Calculated properties

At the r2SCAN meta-GGA level, GaNbMn2(010) surface in Cmcm shows a work function of 4.46 eV.